Computed values

Formula, Space group, System, Theory, Result
C18H24N2O4, #2, at 1 GPa, HSE06+D3, calculated direct band gap 1.655 eV; directionally averaged hole effective mass (harmonic mean) 1.484 m_e
In3BP4, Amm2, -, SCAN+rVV10, calculated direct band gap 0.321 eV